Calculated properties

optB88-vdW//rev-vdW-DF2 gives BN* → B* + N* on Mo(110) (remark: the same calculation in rev-vdW-DF2 missed its lab check) an activation barrier from the adsorbed reactant of 1.40 eV.